Simulation summary

crystal	case	method	remark	total electron-impact ionization cross section at 8 eV [Å²]	total electron-impact ionization cross section at 10 eV [Å²]	total electron-impact ionization cross section at 12 eV [Å²]	total electron-impact ionization cross section at 15 eV [Å²]	total electron-impact ionization cross section at 20 eV [Å²]	total electron-impact ionization cross section at 30 eV [Å²]
gaseous PbBr	name: lead monobromide	binary-encounter-Bethe (BEB) theory on G0W0 levels//ωB97X-D3(BJ)	not checked against measurements; too low, as an outer core shell is left out	0.324	0.891	2.17	4.08	6.45	8.90